DFT results

| Crystal | Symmetry | Method | Result |
|---|---|---|---|
| tetragonal La2NiAu3Ga4 | P-4m2, No. 115 | r2SCAN meta-GGA | 5d-projected electron count per La site in the occupied bands 2.1; La 5d-band center vs. E_F (occupied states) -2.53 eV; 4f-projected electron count per La site in the occupied bands 0.2; La 4f-band center vs. E_F (occupied states) -1.89 eV; 3d-projected electron count per Ni site in the occupied bands 8.9; Ni 3d-band center vs. E_F (occupied states) -1.54 eV |
| cubic Ba2CrAmO6 | Fm-3m, No. 225 | r2SCAN+U | 5p-projected electron count per Ba site in the occupied bands 5.9; centre of gravity of the occupied Ba 5p states with respect to the top of the valence band -11.22 eV; 3d-projected electron count per Cr site in the occupied bands 4.1; centre of gravity of the occupied Cr 3d states with respect to the top of the valence band -2.17 eV; 6d-projected electron count per Am site in the occupied bands 1.7; centre of gravity of the occupied Am 6d states with respect to the top of the valence band -3.66 eV |
| tetragonal LaPdAlSi2 | I-4m2, No. 119 | r2SCAN meta-GGA | 3p-projected electron count per Al site in the occupied bands 2.0; Al 3p-band center vs. E_F (occupied states) -4.82 eV; 3p-projected electron count per Si site in the occupied bands 2.9; Si 3p-band center vs. E_F (occupied states) -3.96 eV |
| C19H17NS | P-1 | r2SCAN+rVV10 | 3p-projected electron count per S site in the occupied bands 3.8; centre of gravity of the occupied S 3p states with respect to the top of the valence band -2.17 eV |